First-principles data

At the DFT-r2SCAN level, Ge2HfNbNi [C2/m] shows a quadrupole coupling size (Nb) of 36.6 MHz, a highest NQR line (Nb) of 5.86 MHz, a field gradient Vzz (Ni) of 1.49 ×10²¹ V/m², a field gradient's asymmetry (Ni) of 0.54, a quadrupole coupling size (Ni) of 5.84 MHz and a highest NQR line (Ni) of 3.06 MHz.

At the r2SCAN+rVV10 level, Br6In2K3Na [C2/m] shows a quadrupole coupling size (In) of 12.5 MHz and a highest NQR line (In) of 2.08 MHz.

According to r2SCAN+rVV10, Sr2LaGaSe5 [Cmc21] has a quadrupole coupling size (Ga) of 18.8 MHz and a highest NQR line (Ga) of 9.49 MHz.

At the r2SCAN+U level, CoGaNa2O4 [R-3m] shows a quadrupole coupling size (Co) of 13.9 MHz, a highest NQR line (Co) of 2.97 MHz, a field gradient Vzz (Ga) of 1.74 ×10²¹ V/m², a field gradient's asymmetry (Ga) of 0.00, a quadrupole coupling size (Ga) of 7.19 MHz and a highest NQR line (Ga) of 3.60 MHz.

At the DFT-r2SCAN level, AlLaNi4 [Cmmm] shows a quadrupole coupling size (Al) of 8.20 MHz and a highest NQR line (Al) of 2.22 MHz.

According to r2SCAN+rVV10, CdH2IN [Pmma] has a quadrupole coupling size (I) of 89.0 MHz and a highest NQR line (I) of 23.9 MHz.

At the DFT-r2SCAN level, Cu2LaMg [Pmmn] shows a quadrupole coupling size (Mg) of 7.71 MHz, a highest NQR line (Mg) of 2.09 MHz, a field gradient Vzz (Cu) of 4.49 ×10²¹ V/m², a field gradient's asymmetry (Cu) of 0.24, a quadrupole coupling size (Cu) of 23.9 MHz and a highest NQR line (Cu) of 12.1 MHz.

At the DFT-r2SCAN level, CuPtTa [P-6m2] shows a quadrupole coupling size (Cu) of 34.8 MHz and a highest NQR line (Cu) of 17.4 MHz.